formula & space group & method & calculated density [g/cc] & energy above the convex hull of competing phases [meV atom⁻¹] & cohesive energy per atom [eV atom⁻¹] & total DOS at the Fermi energy [per eV per atom] \\
\hline
Co₂Zn & I4/mmm, no. 139 & r2SCAN & 8.66 & 58 & 3.60 & 0.79 \\